DFT results

According to PBE0, orthorhombic ZnSiN₂ (space group Pna2₁, No. 33) (at the r2SCAN geometry) has a calculated energy band gap of 5.59 eV.